[r2SCAN+U] CrThO3 (Pnma): net magnetic moment = 0.00 μB per atom
[r²SCAN] BaO4SrTi (P2_1): net magnetic moment = 0.00 μB per atom